According to DFT (r2SCAN), BaZnGe (barium zinc germanide) (#194) has a product of resistivity and electron mean free path along the c direction of 136.6 10⁻¹⁶ Ω m².
According to DFT (PBEsol), γ-CsPbI3 (Pnma) (+1% biaxial strain in the (001) plane, other dimensions held) (remark: without LO-TO splitting) has a highest Γ-point phonon frequency of 114 cm^-1.
According to DFT (PBEsol), Ca2YGa3 intermetallic (#123) (remark: without LO-TO splitting) has a highest Γ-point phonon frequency of 191 cm^-1.
At the BLYP+D3 level, HgO (P3221) (remark: without LO-TO splitting) shows a highest Γ-point phonon frequency of 498 cm^-1.
According to optPBE-vdW, Ti5TaAl2C4 (titanium tantalum aluminum carbide) (#164) has a mean atomic volume of 13.0 Å3/atom.
According to hybrid DFT (HSE06), NiRuAl2 (I-4m2) has a theoretical band gap of 0.00 eV.
According to DFT (r2SCAN), Y2Ge2O7 (C2/m) has a theoretical minimum vertical band gap of 4.766 eV.
According to hybrid DFT (HSE06), Ga3AlNAs3 (Pmm2) has a mean atomic volume of 19.5 Å3/atom.
According to DFT (PBEsol), Co2P2O7 (C2/m) has a lowest optical phonon frequency at Γ (imaginary shown as negative) of 54.25 cm^-1.
At the hybrid DFT (HSE06) level, PbSnS2 (C2/m) shows a theoretical minimum vertical band gap of 0.199 eV.
At the hybrid DFT (HSE06) level, FeB-type HfSi (#62) shows a lowest optical phonon frequency at Γ (imaginary shown as negative) of 110.7 cm^-1.
According to AM05, 9R perovskite BaSiO3 (-4.5% uniaxial strain along [1-100]) has a theoretical minimum vertical band gap of 3.970 eV.
At the DFT (r2SCAN) level, InGa2Al2As5 (indium gallium aluminum arsenide) (#160) shows an E_form of -0.49 eV atom⁻¹.
At the DFT (r2SCAN) level, Rb2K2SeS (#31) (-0.5% biaxial strain in the (010) plane) (remark: without LO-TO splitting) shows a highest Γ-point phonon frequency of 191 cm^-1.
At the DFT (r2SCAN) level, Mn2FeIn intermetallic (#216) (remark: not the ground state) shows a lowest optical phonon frequency at Γ (imaginary shown as negative) of 142.8 cm^-1.
According to hybrid DFT (HSE06), CsLiCdF6 (cesium lithium cadmium fluoride) (#149) has a theoretical band gap of 0.00 eV.